Calculated properties

Ra2YBiO6 [C2/m] by DFT-PBEsol → theoretical density 8.717 g/cm3, avg. NN distance r$_{NN}$ 2.288 Å, lattice constant a 10.58 Å, unit cell dimension b 6.107 Å, c 6.112 Å, interaxial angle β in the conventional cell 125.3 degrees
Li$_2$SiSe$_3$ [Imm2] by DFT-HSE06 → theoretical density 3.403 g/cm3, avg. NN distance r$_{NN}$ 2.336 Å, lattice constant a 3.805 Å, unit cell dimension b 11.97 Å, c 5.973 Å, average Si-site bond length (4 nearest neighbors) 2.309 Å
Ba$_2$HgBiSb [P2$_1$/m] by DFT-r2SCAN → theoretical density 6.790 g/cm3, avg. NN distance r$_{NN}$ 3.218 Å, lattice constant a 8.875 Å, unit cell dimension b 5.206 Å, c 9.255 Å, interaxial angle β in the conventional cell 112.8 degrees
K$_3$Au$_2$Br [P4/mmm] by DFT-r2SCAN → theoretical density 5.301 g/cm3, avg. NN distance r$_{NN}$ 3.399 Å, lattice constant a 3.945 Å, c 11.90 Å, average K-site bond length (8 nearest neighbors) 3.423 Å
FeGa$_2$S$_4$ (iron thiogallate) [C2/m] by rVV10 → theoretical density 3.969 g/cm3, avg. NN distance r$_{NN}$ 2.303 Å, lattice constant a 6.277 Å, unit cell dimension b 3.624 Å, c 11.90 Å, interaxial angle β in the conventional cell 90.01 degrees
Sn$_2$S$_2$SeTe [P3m1] by r2SCAN+rVV10 → theoretical density 5.386 g/cm3, avg. NN distance r$_{NN}$ 2.692 Å, lattice constant a 3.803 Å, c 12.50 Å, average Sn-site bond length (6 nearest neighbors) 2.708 Å
BaSrAlGe [Amm2] by DFT-r2SCAN → theoretical density 4.013 g/cm3, avg. NN distance r$_{NN}$ 3.032 Å, lattice constant a 4.357 Å, unit cell dimension b 4.902 Å, c 12.57 Å, average Al-site bond length (2 nearest neighbors) 2.634 Å
Ga2Te3 [Imm2] by DFT-r2SCAN → theoretical density 5.373 g/cm3, avg. NN distance r$_{NN}$ 2.599 Å, lattice constant a 4.185 Å, unit cell dimension b 12.64 Å, c 6.102 Å, mean first-shell distance at the Te site 2.646 Å [experiment: Ga2Te3 (sphalerite, F-43m): density 5.75 g/cm³]
La$_2$RuSe [P4/mmm] by DFT-r2SCAN → theoretical density 7.061 g/cm3, avg. NN distance r$_{NN}$ 2.942 Å, lattice constant a 4.278 Å, c 5.884 Å, average Ru-site bond length (6 nearest neighbors) 2.997 Å
TaNb$_3$P$_2$N$_2$ [Cm] by DFT-r2SCAN → theoretical density 8.479 g/cm3, avg. NN distance r$_{NN}$ 2.324 Å, lattice constant a 11.42 Å, unit cell dimension b 3.063 Å, c 6.362 Å, interaxial angle β in the conventional cell 104.7 degrees
KAg$_3$ZrSe$_4$ [P$\bar{4}$3m], -0.8% uniaxial strain parallel to [110] by DFT-HSE06 → theoretical density 4.612 g/cm3, avg. NN distance r$_{NN}$ 2.662 Å, minimum distance from Se to its nearest neighbors 2.527 Å, first-shell Se bond distance (max.) 3.125 Å, average transverse strain 0.344 %
Mg3BeH4F4 [C2] by DFT-r2SCAN → theoretical density 1.225 g/cm3, avg. NN distance r$_{NN}$ 1.681 Å, lattice constant a 7.562 Å, unit cell dimension b 7.645 Å, c 7.601 Å, interaxial angle β in the conventional cell 92.26 degrees
TaVNb$_2$W$_2$C$_6$ [Amm2] by DFT-r2SCAN → theoretical density 11.20 g/cm3, avg. NN distance r$_{NN}$ 2.164 Å, lattice constant a 4.393 Å, unit cell dimension b 4.394 Å, c 13.17 Å, Ta–neighbour distance averaged over the 6 closest atoms 2.197 Å
Ba4MgSe5 [R-3m] by DFT-r2SCAN → theoretical density 4.858 g/cm3, avg. NN distance r$_{NN}$ 3.185 Å, lattice constant a 4.538 Å, c 55.68 Å, average Ba-site bond length (6 nearest neighbors) 3.281 Å
Zr2GaN [R-3m] by DFT-r2SCAN → theoretical density 6.881 g/cm3, avg. NN distance r$_{NN}$ 2.431 Å, lattice constant a 3.262 Å, c 20.92 Å, average Zr-site bond length (3 nearest neighbors) 2.273 Å
Hf$_4$ZnGaC$_2$ [P$\bar{6}$m2] by DFT-PBEsol → theoretical density 11.37 g/cm3, avg. NN distance r$_{NN}$ 2.419 Å, lattice constant a 3.243 Å, c 13.99 Å, average C-site bond length (6 nearest neighbors) 2.251 Å